First-principles data

[r²SCAN] amorphous In-Ga-Zn oxide (In:Ga:Zn = 1:3:6), Ga atom (bonded to 5 O; to 4 O without the defect; 3.46 Å from the defect) at interstitial H (charge -1; as H on metal; nearest metals Zn at 1.7 Å, Zn at 1.9 Å, Zn at 2.0 Å, Zn at 3.1 Å and Zn at 3.4 Å) (remark: such values missed their lab check; a learned potential made the glass; usually not the lowest form at this charge; includes a lasting rearrangement of the glass): quadrupole coupling C_Q of ⁷¹Ga = -14.0 MHz, field-gradient asymmetry η = 0.49
[GGA-PBEsol] Ru in P63/mmc, randomly placed Hf atoms on Ru sites, 12.0 per 100 lattice sites: density = 13.1 g/cm³, volume change from the perfect crystal with as many sites (uncertain by 0.5 points or more) = 5.8 %
[PBEsol ΔSCF on HSE06 geometries] Al2O3 film on the GaN(0001) substrate, Ga atom (bonded to 1 O at 1.91 Å, 2 N at 1.92 to 1.93 Å and 1 F at 1.95 Å; bonded to the added F; 0.6 Å into the GaN from the interface at the Ga face (0001) of GaN) at an N vacancy with added F (charge 0; 0.4 Å into the GaN from the interface at the Ga face (0001) of GaN) in a stack (remark: atoms' shifts narrowly missed their lab check; one small model of the interface; the glass has partly ordered): core-level Ga 2p binding-energy shift (relative to the same atom without the defect) = 0.59 eV, initial-state part of the Ga 2p shift (relative to the same atom without the defect) = 0.53 eV, final-state (screening) part of the Ga 2p shift (relative to the same atom without the defect) = 0.06 eV
[RPBE on rescaled r2SCAN geometries] Ir in #225, complex of substitutional Al_Ir with off-centre F_Ir, 4.23 Å pair in a 108-site cell, parent sites 3.85 Å apart, no host atom common to both first shells, F–Ir coordination number 3 (remark: the same calculation in r2SCAN missed its lab check on indium's pairs in Cu and Ag; may include binding to the vacancy beside F): binding energy (positive if they attract) = -0.144 eV
[rev-vdW-DF2] AlH3(N(CH3)3) adsorbed on Al-terminated Al3Ti(110) precovered with 10.0 Cl per nm², 1.4 nm² surface supercell (remark: the surface itself rearranges; an adsorbed state may be short-lived; it may split as it lands; the layer has a lower arrangement that the search missed; may include a further rebuilding of the surface): net Bader charge on the adsorbate = -0.25 e, work function change on adsorption = -0.85 eV, highest harmonic wavenumber of the adsorbate = 3077 cm-1
[LAK ΔSCF on r2SCAN geometries] m-HfO2(010) clad between Pt(111) electrode layers, O atom (bonded to 4 Hf at 2.14 to 2.25 Å; 3.6 Å from the defect's centre; 4.2 Å into the monoclinic HfO2(010) from the electrode's outer plane) at F on O's site (2.4 Å into the monoclinic HfO2(010) from the electrode's outer plane) in a stack (remark: atoms' shifts narrowly missed their lab check; one small model of the interface; the oxide's binding energies are probably too high): core-level O 1s binding energy (from the Fermi level, calibrated to one measured line) = 530.31 eV
[r2SCAN+rVV10//rev-vdW-DF2] the reaction HfH(NH)Cl* → HfHCl* + NH* on Hf/N-terminated HfN(100) (remark: the same calculation in rev-vdW-DF2 missed its lab check): activation barrier from the adsorbed reactant = 2.44 eV
[RPBE on rescaled r2SCAN geometries] NbP in #109, suspended (112)-oriented film, 1.75 nm in thickness,, 16-atomic-layer slab, asymmetrically terminated, topmost layer Nb, 300 K, J ∥ [11-1] (remark: not checked against measurements; functionals differ widely on its moments): ballistic conductance per width = 2.40 G₀/nm, ballistic conductance per cross-sectional area = 0.106 ×10¹⁵ S/m², ratio to the bulk's ballistic conductance per area = 2.86, ratio to the bulk's conductivity (at the same constant relaxation time) = 1.56
[r2SCAN ΔSCF on r2SCAN+rVV10 geometries] hydroxylated (0001) surface of hexagonal La2O3 with 10.0 OH groups per nm², C atom (in C4H10Al; bonded to 2 H, C and Al; one of 2 alike) of the adsorbed product of the step O-H* + AlEt3 → O-AlEt2* + C2H6, surface coverage 0.83 nm⁻² (remark: not checked against measurements; one of several forms of this termination; the surface is metastable, as it has a lower form; the product may have lower forms): initial-state part of the C 1s shift (relative to C bonded to 2 H, C and Al in gaseous AlEt3) = -1.03 eV
[r²SCAN] missing As atom with added O near the Al2O3-on-Ga-terminated-GaAs(001) interface, 1.7 Å into the GaAs from interface 1, its upper cation-terminated (001) face against Al2O3 (remark: one site in one model; the defect moves or rebonds away from this site; not checked against measurements): binding energy (positive if bound) relative to a free O atom (Fermi level at the CBM of GaAs) = 5.74 eV
[r²SCAN] VN in P-6m2, Nb on V's site, rich limits set by the pure elements or spontaneous vacancies, ignoring other compounds (remark: not checked against measurements): solution energy (V-rich, Nb from bulk Nb) = 0.67 eV, solution energy (N-rich, Nb from bulk Nb) = -2.04 eV
[DLPNO-CCSD(T)/CBS//B3LYP-D4 plus ωB97M-V/SMD solvation] aqueous Si-O scission with OH⁻ as the etching species (Si(OSiH3)F2-OSiH3 cluster for SiO2), with 2 extra explicit water molecules and 1 M etchant, via an associative route (remark: this method missed its lab check): Gibbs energy barrier at 25 °C (largest rise from the reactants or any minimum reached first) = 62.0 kJ/mol, log10 of the Eyring rate per bond in s⁻¹ (25 °C, 1 mol/L of etchant) = 1.9
[PBE0-D3(BJ)//ωB97X-D3(BJ)] gas-phase dissociative ionization e⁻ + Ge(OH)(iPr-amd) → Ge(iPr-amd)⁺ + OH + 2 e⁻, iPr-amd: N,N'-diisopropylacetamidinato (remark: not checked against measurements): thermochemical threshold energy at 0 K = 9.55 eV
[r2SCAN+rVV10] adsorbate-free W (110) facet, C atom (in C5H7CuO2; bonded to H and 2 C, and to 2 W of the surface) of the adsorbed product of the step Cu(acac)2 → Cu(acac)* + acac*, surface coverage 0.88 nm⁻² (remark: the product may have lower forms): bond length C-H = 1.14 Å, shortest bond length C-C = 1.48 Å, longest bond length C-C = 1.56 Å, shortest bond length C-W (to the surface) = 2.35 Å, longest bond length C-W (to the surface) = 2.48 Å, height above the adsorbate-free surface's top heavy atom = 1.9 Å
[r2SCAN+rVV10] Pb on free-standing graphene with an O_4 divacancy (O substituting rim carbons), adatom binding site, substrate supercell of 70 atoms: work function (on the atom's side) = 3.88 eV
[r²SCAN] amorphous In-Ga-Zn-O (In:Ga:Zn = 3:2:1), Ga atom (neighbours O at 1.83, 1.88 and 1.89 Å; H at 1.58 Å; nearest metal In at 3.07 Å; 1.58 Å from the defect) at an O vacancy holding two H (charge 0; as two H on metals; the missing O was bonded to 2 In and 2 Ga; nearest metals Ga at 1.6 Å, Ga at 1.9 Å, In at 2.9 Å, In at 3.4 Å and In at 3.5 Å) (remark: not checked against measurements; a learned potential made the glass; includes a lasting rearrangement of the glass; with the core hole its sign may differ): initial-state Ga 1s binding-energy shift (relative to its element's mean in the defect-free film) = 0.33 eV, initial-state Ga 1s binding-energy shift (relative to the same atom without the defect) = 0.07 eV